Calculated properties

* the gas-phase reaction Zn(iPr-amd)(C2H5) → Zn(iPr-amd) + C2H5, iPr-amd: N,N'-diisopropylacetamidinate: a collision-limit estimate on PBE0-D3(BJ) with Lindemann falloff (remark: not checked against measurements) common logarithm of an upper bound to k in s⁻¹ at 300 °C, N2 bath gas at 100 Pa -5.0
* bulk InAs (F-43m) in which 3.7% of the indium sites are occupied by zinc (impurity density 6.6×10²⁰ cm⁻³), regular array of uncharged dopant atoms, r2SCAN+rVV10-optimized cell of the undoped host, spin-orbit effects omitted: TASK on r2SCAN geometries (remark: not checked against measurements) relative band velocity at EF (doped/undoped, with the dopant-array band-folding correction) 0.99, unfolded-band spectral weight at kF 98 %, Zn contribution to the band at the Fermi level 1.8 %, Fermi-surface band character from the original atom on the dopant site, before substitution 1.0 %
* wurtzite-phase AlN (0001) layer between two grounded Zr (0001) contacts, 8 cation planes thick, hcp Zr strained to fit the film, single domain: RPBE on r2SCAN+rVV10 geometries (remark: not checked against measurements; an electrode reconstructed; an interface reacted) electric field in the film perpendicular to the interfaces (positive in the polarisation direction) 2.6 MV/cm
* gas-phase SH⁺ formation via e⁻ + PCl2(SH) → PCl2 + SH⁺ + 2e⁻: B2GP-PLYP-D3(BJ)//ωB97X-D3(BJ) (remark: not checked against measurements) thermochemical threshold at 0 K 12.85 eV
* rock salt ZnO with Li on 8.33% of the cation sites and Ga on 8.33% of the cation sites, stress-free, one quasi-random Zn40Li4Ga4O48 cell: HSE06 on r2SCAN+rVV10 geometries (remark: not checked against measurements) valence band edge relative to the wurtzite VBM, with levels aligned at the anions -0.17 eV, shift of the conduction band minimum from its wurtzite-phase value, referenced to the anions 0.39 eV
* gaseous Cr(acac)2, name: bis(acetylacetonato)chromium: binary-encounter-Bethe (BEB) theory on Hartree-Fock orbitals with an ωB97M-V threshold (remark: not checked against measurements; Hartree-Fock's electronic state may differ from DFT's) maximum of the total ionization cross section σ_ion(E) for electron collisions 30.5 Å², electron energy at which the ionization cross section peaks 85 eV
* bare Ir(111), surface Ir atom (bonded to H and 9 Ir, and to C of the adsorbate; 0.2 Å above the adsorbate-free surface's top heavy atom) beside the adsorbed product of the step Me* → CH2* + H* (earlier: Me is adsorbed alone), coverage 0.98 per nm²: r2SCAN on r2SCAN+rVV10 geometries (remark: the product may have lower forms) ground-state q_Bader(Ir) 0.08 e, Q_Bader of Ir (final state, incl. core-hole charge) -0.09 e
* YCu2Si2 (space group I4/mmm, No. 139), r²SCAN geometry: r²SCAN ρ₀λ product along a (constant mean free path approximation) 17.2 ×10⁻¹⁶ Ω m², ρ₀λ product along c (constant mean free path approximation) 14.2 ×10⁻¹⁶ Ω m², ρλ product (constant mean free path, from the direction-averaged conductivity) 16.0 ×10⁻¹⁶ Ω m²
* clean Cu(111) surface, reaction [C8H17S]* + Hf(NMe2)4 → NMe2* + [C8H17S]Hf(NMe2)3 (Hf(NMe2)4 = tetrakis(dimethylamido)hafnium) at a full inhibitor layer of 1-octanethiol (bound by OctSH → C8H17S* + ½ H2; 6.1 per nm²), less one molecule per cell,, in-plane cell area 1.48 nm², pressure of the gas 10 Pa: transition-state theory on rev-vdW-DF2//r2SCAN+rVV10 (remark: not checked against measurements; from a constrained structure, not a true saddle; the final products' energy is unknown; with estimated vibrations) log10 of the net turnover frequency in s⁻¹ at 150 °C, neglecting competing reactions -73.6, log10 of the net turnover frequency in s⁻¹ at 250 °C, neglecting competing reactions -60.6, log10 of the net turnover frequency in s⁻¹ at 350 °C, neglecting competing reactions -51.7
* surface reaction BC(ads) → B(ads) + C(ads) on TaSi2(10-12) with Si termination: rev-vdW-DF2 (remark: this method missed its lab check) forward barrier Ea,fwd, referenced to the adsorbed reactant 1.53 eV
* theta-aluminum oxide, vacancy–hydrogen defect pair (V_Al–H_i), minimum-energy configuration at every charge state: r²SCAN (remark: not checked against measurements) E(2-/-) - E_VBM 1.14 eV, pressure derivative of the (-1/-2) level position above the valence-band maximum 7 meV/GPa, d[EC − ε(-1/-2)]/dP 38 meV/GPa
* clean TiN(100), etch step *NH2 + *NH → *N + NH3(g) (NH3 forming from NH2 and a neighbouring NH; once the site has reacted with 3 HCl), 1.16 nm² supercell: RPBE//r2SCAN+rVV10 (remark: not checked against measurements; a higher saddle may lie on the way; its electronic state is in doubt; the initial surface may have a lower form; the saddle covers only a later part of the step) forward activation energy, relative to the initial state (IS) 0.25 eV, effective activation energy Ea,eff (largest uphill climb from any state to a later one, desorption included) 0.68 eV